Calculated properties

r²SCAN gives an alpha-GaPO4(01-12) slab (O termination above O, from the bulk band edges) an ionisation energy of 8.41 eV.